beta-gallium(III) oxide [C2/m], (Be_Ga + V_O) complex, Ga site: 4-fold O coordination, mean distance 1.84 Å, O site: 3-fold Ga coordination, mean distance 1.91 Å, net moment 1 μB (q = 0) and 0 μB (q = -1), metastable geometry for q = -1
functional: HISS
remark: one charge is never the lowest (negative U); from an extrapolated curve; such barriers missed their lab check, and real ones can be far lower
Marcus-theory energy barrier to electron capture, initial charge 0: 0.12 eV